Calculated properties

(0001) surface of β-Si$_3$N$_4$ covered by 6.0 NH$_2$ and 6.0 NH per nm², reaction N-WF5* + NH3 → N-WF4(NH2)* + HF (co-reactant's ligand exchange; following N-H* + WF6 → N-WF5* + HF; the grafted W is bonded to one N of the surface; one surface proton has also moved), 1.50 nm² cell by transition-state theory on rev-vdW-DF2//r2SCAN+rVV10 (remark: r2SCAN+rVV10 missed its lab check on barriers; the products lie above the transition state) → log10 k (s⁻¹) for barrier crossing from the adsorbed state, 300 °C 4.1, log10 k (s⁻¹) for barrier crossing from the adsorbed state, 400 °C 5.0
hydrogen-terminated Si(001)-2×1 surface, in-plane strain −1.5% (positive = tensile), reaction H* + H* → H2(g) (recombinative desorption) at neighbouring atoms of two dimers in one row (Si-H and Si-H), 2.29 nm² cell by transition-state theory on r2SCAN+rVV10 (remark: this method missed its lab check on barriers) → log10[k(400 °C)/s⁻¹] -3.1, log10[k(600 °C)/s⁻¹] 0.9, log10[k(800 °C)/s⁻¹] 3.4, log10[k(1000 °C)/s⁻¹] 5.2
bare Cu(111), reaction SiMe3* → SiMe2* + Me* (further dissociation; following SiMe3(NMe2) → SiMe3* + NMe2*; the grafted Si is bonded to three Cu of the surface), 0.88 nm² cell by transition-state theory on rev-vdW-DF2//r2SCAN+rVV10 (remark: not checked against measurements) → log10[k(100 °C)/s⁻¹] -1.6, log10[k(200 °C)/s⁻¹] 1.4, log10[k(300 °C)/s⁻¹] 3.4, log10[k(400 °C)/s⁻¹] 4.9
RuAl(110) with 1.0 Br per nm² on its terrace, etch step *Al + *Br → AlBr(g) (the Al is an adatom, and takes Br from the terrace), 1.00 nm² cell by transition-state theory on r2SCAN+rVV10 (remark: not checked against measurements; r2SCAN+rVV10's magnetism here may be an artefact; the products lie above the transition state) → lg(k/s⁻¹) for passage over the barrier at 25 °C 3.3, lg(k/s⁻¹) for passage over the barrier at 250 °C 7.3, lg(k/s⁻¹) for passage over the barrier at 600 °C 9.4
alpha-cristobalite SiO$_2$ (101) surface, single silanol coverage 4.9 /nm², reaction O-Hf(NEt2)3* + H2O + H2O → O-Hf(NEt2)2(OH)* + HNEt2 + H2O (co-reactant's ligand exchange; following O-H* + Hf(NEt2)4 → O-Hf(NEt2)3* + HNEt2; the grafted Hf is bonded to one O and one OH of the surface), 1.63 nm² cell by transition-state theory on ωB97M-V//r2SCAN+rVV10 (remark: r2SCAN+rVV10 missed its lab check on barriers; a barrierless path may exist; a higher saddle may lie on the way; a lower path may exist) → log10 k (s⁻¹) for barrier crossing from the adsorbed state, 100 °C 5.4, log10 k (s⁻¹) for barrier crossing from the adsorbed state, 200 °C 6.7, log10 k (s⁻¹) for barrier crossing from the adsorbed state, 300 °C 7.5, log10 k (s⁻¹) for barrier crossing from the adsorbed state, 400 °C 8.1
(001)-(2×1) surface of Si, clean away from the reaction site, reaction F* + H* → HF(g) (recombinative desorption) at the two atoms of one dimer (Ge-F and Ge-H), 2.36 nm² cell by transition-state theory on HSE06-D3(BJ)//r2SCAN+rVV10 (remark: r2SCAN+rVV10 missed its lab check on barriers) → log10[k(400 °C)/s⁻¹] 0.4, log10[k(600 °C)/s⁻¹] 3.3, log10[k(800 °C)/s⁻¹] 5.2, log10[k(1000 °C)/s⁻¹] 6.5
otherwise clean GaN(10$\bar{1}$0) surface, reaction C2H5* → H* + C2H4(g) (β-hydride elimination; the group's β H atom goes to a surface Ga atom that is two bonds from its site) at two bonded surface atoms (Ga-C2H5 and N-H), 1.32 nm² cell by transition-state theory on rev-vdW-DF2//r2SCAN+rVV10 (remark: not checked against measurements; the products lie above the transition state) → log10[k(700 °C)/s⁻¹] 6.3, log10[k(900 °C)/s⁻¹] 7.5, log10[k(1100 °C)/s⁻¹] 8.3
clean, fully strained Si$_{0.25}$Ge$_{0.75}$(001)-2×1, lattice-matched in plane to Si (strain −3.0%), reaction AsH3(g) → AsH2* + H* (dissociative adsorption) at the two atoms of one dimer (bare Si and bare Si), 2.36 nm² cell by transition-state theory on HSE06-D3(BJ)//r2SCAN+rVV10 (remark: r2SCAN+rVV10 missed its lab check on barriers; one random arrangement of the alloy) → log10 k (s⁻¹) for barrier crossing from the adsorbed state, 300 °C 7.4, log10 k (s⁻¹) for barrier crossing from the adsorbed state, 400 °C 8.1, log10 k (s⁻¹) for barrier crossing from the adsorbed state, 500 °C 8.7